Mo3ZrTi4C4 in R3m, no. 160 was studied in PET-MAD-S 1.6 (machine-learned potential), where its energy of formation equals -0.56 eV/atom. Within r²SCAN, ZnCd2BeTe4 in R3m, no. 160 (+2% equibiaxial strain in (0001)) is found to have a volume of 31.1 Å³/atom. HfZrN2 in P-3m1 was studied in HSE06 (remark: doubtful: it includes the strain energy of another functional's geometry), where its energy of formation equals -1.78 eV/atom. Within r2SCANh, calcium metagermanate in Cmcm, no. 63 (lattice parameters set to CaSnO3 values) is found to have a calculated smallest direct gap of 2.783 eV. MgTi2Cu3 in P4/mmm was studied in PBEsol+DMFT, where its largest lasting moment of a d shell in the paramagnet equals 0.495 μB, its largest instantaneous moment of a d shell equals 1.734 μB and its mass enhancement of the quasiparticles equals 1.434. Within HSE06, SnSi3 in P-3m1, no. 164 (at 6 gigapascals) is found to have a calculated smallest direct gap of 0.774 eV. Within PBEsol, W3MoN4 in Pm is found to have a calculated band gap of 0.00 eV. Within r²SCAN, Ti3ReNi2 in P4/mmm (+1.5% uniaxial strain along [100]) is found to have a density of states within about 0.2 eV of the Fermi level of 1.037 states/eV per atom, an energy relative to the unstrained cell of 1.664 meV/atom and a uniaxial stress, positive in tension of 2.614 GPa. Within r2SCAN0, germanium disulfide in Ibam, no. 72 is found to have a calculated smallest direct gap of 4.107 eV. PbSrP in P4/nmm, no. 129 (at 4.5 gigapascals) was studied in optB88-vdW (remark: without LO-TO splitting), where its top optical phonon equals 329 cm-1. Within PBEsol, GaCo4Lu in F-43m, no. 216 is found to have a net moment of 0.68 μB/atom. Within CHGNet 0.3.0 (machine-learned potential), Lu2AsBi in R-3m (+2.4% biaxial strain in the (0001) plane) is found to have a lowest optical phonon at the zone centre (negative if imaginary) of 49.53 cm⁻¹. Within HISS+SOC, Cu2SrSe2 in P-3m1, no. 164 is found to have a lowest optical phonon at the zone centre (negative if imaginary) of 53.37 cm⁻¹. Within r²SCAN, Zn4SeTe3 in R3m, no. 160 is found to have a mean electron mass of 0.14 m_e. Within PBEsol, ZrYF6 in Fm-3m, no. 225 (under uniaxial strain of +1.5% in the [110] direction) is found to have a calculated band gap of 0.00 eV. Within PET-OMat-S (machine-learned potential), YCuSe2 in P3m1, no. 156 (remark: doubtful: it relaxed to a cell whose proportions differ from the given one's by over 8%) is found to have a volume of 29.5 Å³/atom.